With GGA-PBE, we obtain for a sheet of Nb4Se5S3 (remark: doubtful: it includes the strain energy of another functional's geometry) a mixing energy relative to isostructural NbS2 and NbSe2 sheets of -6.920 meV per atom.